With AM05, we obtain for RuNiCu [Fmm2] a D(E) averaged from about 0.2 eV below to about 0.2 eV above E$_F$ of 1.465 states/eV per atom and an average Fermi velocity of 2.539 10⁵ m/s.
With DFT-PBE, we obtain for In$_8$As$_5$Sb$_3$ [#6] (+3% biaxial strain in the (100) plane) a cell volume per atom of 33 Å^3/atom.
With GW (G0W0 from PBE), we obtain for Mo$_2$SSe$_2$Te [#6] (-3% uniaxial strain along [010], other dimensions held) a theoretical bandgap energy of 1.0 eV.
Calculations on GeSi$_4$C$_5$ [#160] (at 2.5 GPa) with GFN1-xTB (tight binding) yield a D(E) averaged from about 0.2 eV below to about 0.2 eV above E$_F$ of 0.151 states/eV per atom.
Calculations on Ca$_3$HfTiO$_7$ [#107] with MACE-MPA-0 (machine-learned potential) (remark: without LO-TO splitting) yield a top zone-centre optical mode of 764 cm-1.
With HSE03, we obtain for barium indium niobate [#123] (+3% biaxial strain in the (001) plane) a theoretical bandgap energy of 1.2 eV.
With DFT-PBEsol, we obtain for GaScN$_2$ [#12] a ρ$_{calc}$ of 5.721 g/cm^3, a nearest-neighbor distance averaged over all atoms of 2.131 Å, an a-axis length of 10.21 Å, a b-axis lattice constant of 3.084 Å, a c-axis lattice parameter of 5.328 Å and an interaxial angle β in the conventional cell of 98.88 degrees.
Calculations on Ba$_4$PbSn$_5$O$_{15}$ [#123] (-1% biaxial strain in the (001) plane) with DFT-PBE yield a cell volume per atom of 14 Å^3/atom.
Calculations on HfTa3C4 [Pm-3m] (+3% biaxial strain in the (111) plane) with DFT-PBE (remark: without LO-TO splitting) yield a top zone-centre optical mode of 616 cm-1.
With DFT-PBE, we obtain for MnZrO3 [R3c] (-2% biaxial strain in the (0001) plane) a cell volume per atom of 12 Å^3/atom.
With DFT-PBEsol, we obtain for NbCo$_2$ [#194] a ρ$_{calc}$ of 9.493 g/cm^3, a nearest-neighbor distance averaged over all atoms of 2.476 Å, an a-axis length of 4.717 Å, a c-axis lattice parameter of 7.655 Å and a Nb-site bond length averaged over the 16 nearest neighbours of 2.789 Å.
With MACE-MPA-0 (machine-learned potential), we obtain for NiZnTe$_2$ [#160] a Hill shear modulus of 17.23 GPa, a polycrystalline Young's modulus (Hill) of 46.61 GPa, a stiffness matrix element C11 of 84.11 GPa, a stiffness matrix element C12 of 47.08 GPa, a stiffness matrix element C13 of 34.07 GPa and a stiffness matrix element C33 of 78.88 GPa.
Calculations on YSc$_2$N$_3$ [#71] with DFT-PBEsol yield a cell volume per atom of 12 Å^3/atom.
With DFT-PBEsol, we obtain for Fe$_5$Pt$_3$Ni$_2$ [#123] (at 5 GPa) a D(E) averaged from about 0.2 eV below to about 0.2 eV above E$_F$ of 0.699 states/eV per atom, a spin polarization near the Fermi level of -41.61 % and a largest atomic spin magnetic moment of 2.722 Bohr magnetons.
With DFT-PBEsol, we obtain for InGa2AlO6 [R3] a bulk modulus B of 205 GPa.
With DFT-PBEsol, we obtain for a nanosheet of CoNiO$_4$ (+1% uniaxial strain along a shortest lattice vector) a transverse in-plane strain ε$_{trans}$ of -0.277 %.
With DFT (LDA), we obtain for HfTiSe$_4$ [#164] a D(E) averaged from about 0.2 eV below to about 0.2 eV above E$_F$ of 0.214 states/eV per atom.
Calculations on a nanosheet of yttrium oxybromide (on the lattice of SbOBr) with DFT (LDA) yield a theoretical bandgap energy of 4.5 eV.
Calculations on InAlO$_3$ [#12] with SevenNet-0 (machine-learned potential) (remark: without LO-TO splitting) yield a top zone-centre optical mode of 743 cm-1.
Calculations on ZrWC$_2$ [#187] with SevenNet-0 (machine-learned potential) yield a ΔH$_f$ of -0.2 eV atom⁻¹.
Calculations on Na2SnCSbO7 [P21/m] with DFT-PBEsol yield a Sb-site bond length averaged over the 4 nearest neighbours of 1.963 Å.
Calculations on hexagonal tungsten disilicide (-4.5% biaxial strain in the (0001) plane) with DFT-PBE yield an average electron effective mass of 0.34 m0.
Calculations on AgNiF$_4$ [#65] with DFT (LDA) (remark: doubtful) yield a D(E) averaged from about 0.2 eV below to about 0.2 eV above E$_F$ of 0.429 states/eV per atom and a spin polarization near the Fermi level of 25.17 %.
Calculations on Hg$_3$ZnSe$_2$TeS [#6] (+2% biaxial strain in the (001) plane, other dimensions held) with DFT-PBEsol yield an energy relative to the unstrained structure of 7.273 meV per atom and a mean biaxial stress (tension positive) of 2.081 GPa.